Calculated properties

Q: What does r2SCAN meta-GGA give for Ca2MnN2 (space group C2/m)?
A: The elastic modulus c11 is 155 GPa, the elastic modulus c12 is 43.6 GPa, the elastic modulus c13 is 53.6 GPa, the elastic modulus c22 is 185 GPa, the elastic modulus c23 is 43.1 GPa and the elastic modulus c33 is 152 GPa.

Q: What does r2SCAN meta-GGA give for NiPt(CN)6 (space group Fm-3m)?
A: The elastic modulus c11 is 139 GPa, the elastic modulus c12 is 24.5 GPa and the elastic modulus c44 is 6.4 GPa.

Q: What does r2SCAN meta-GGA give for delafossite AgInO2 (space group R-3m)?
A: The elastic modulus c11 is 182 GPa, the elastic modulus c12 is 75.5 GPa, the elastic modulus c13 is 87.1 GPa, the elastic modulus c33 is 324 GPa, the elastic modulus c44 is 9.8 GPa and the elastic modulus c14 is 0.4 GPa.

Q: What does r2SCAN meta-GGA give for BaAg2PdF6 (space group C2/m)?
A: The elastic modulus c46 is -6.2 GPa.

Q: What does r2SCAN meta-GGA give for La6Ir3Au (space group P2_1/m)?
A: The elastic modulus c44 is 13.1 GPa, the elastic modulus c55 is 14.7 GPa, the elastic modulus c66 is 20.0 GPa, the elastic modulus c15 is 2.0 GPa, the elastic modulus c25 is 3.5 GPa and the elastic modulus c35 is 13.3 GPa.

Task: estimate the r2SCAN meta-GGA result for LaZnIn (space group P6_3mc).
Answer: elastic modulus c11 119 GPa, elastic modulus c12 42.9 GPa, elastic modulus c13 36.1 GPa, elastic modulus c33 81.7 GPa and elastic modulus c44 53.3 GPa

Task: estimate the r2SCAN meta-GGA result for Sn3O4 (space group Pbam).
Answer: elastic modulus c44 8.2 GPa, elastic modulus c55 23.0 GPa and elastic modulus c66 34.0 GPa

Task: estimate the r2SCAN meta-GGA result for ZnAl (space group Cm).
Answer: elastic modulus c11 162 GPa, elastic modulus c12 51.3 GPa, elastic modulus c13 53.2 GPa, elastic modulus c22 130 GPa, elastic modulus c23 84.1 GPa and elastic modulus c33 136 GPa

Task: estimate the r2SCAN meta-GGA result for CsLi2BS3 (space group Pnma).
Answer: elastic modulus c11 32.0 GPa, elastic modulus c12 14.3 GPa, elastic modulus c13 23.1 GPa, elastic modulus c22 38.4 GPa, elastic modulus c23 13.7 GPa and elastic modulus c33 45.9 GPa

Task: estimate the r2SCAN meta-GGA result for Nb5Ir4Pt (space group P4/mmm).
Answer: elastic modulus c11 451 GPa, elastic modulus c12 147 GPa, elastic modulus c13 190 GPa, elastic modulus c33 467 GPa, elastic modulus c44 139 GPa and elastic modulus c66 48.7 GPa

Q: What does r²SCAN+rVV10 give for PdGeO4 (space group C2/m)?
A: The elastic modulus c46 is -19.7 GPa.

Task: estimate the r2SCAN meta-GGA result for LaMgAu2Ga2 (space group P-3m1).
Answer: elastic modulus c11 171 GPa, elastic modulus c12 85.2 GPa, elastic modulus c13 49.0 GPa, elastic modulus c33 123 GPa, elastic modulus c44 32.9 GPa and elastic modulus c14 5.9 GPa